D03 Fe₃Ga by r2SCAN → net magnetic moment 1.92 μB per atom